{"formula": "cubic Y₆InBiCO", "sg": "No. 216", "xc": "DFT (r2SCAN)", "theoretical bandgap [eV]": 0.0}
{"formula": "rhombohedral GaIn₄As₃P₂", "sg": "No. 160", "case": "at p = 1 GPa", "xc": "PBE0", "theoretical bandgap [eV]": 1.2}
{"formula": "CdI2-type vanadium ditelluride", "case": "+6.75% [11̄00]/[112̄0] shear strain", "xc": "r2SCAN+D3(BJ)", "theoretical bandgap [eV]": 0.0}
{"formula": "rhombohedral CaNi₄O₈", "sg": "No. 166", "case": "(0001) biaxial strain, ε = +1.5%", "xc": "r2SCAN+SOC", "remark": "doubtful: the gap is so narrow that the bands may be crossed or inverted", "theoretical bandgap [eV]": 0.1}